Computed values

According to r²SCAN shifted to the HSE06 gap, Na₂CrH₅ (Pnma) has a n_a(589 nm) of 1.87, a refractive index n_b at 589 nm of 1.89 and a real part of the refractive index for E ∥ c at 589 nm of 1.84.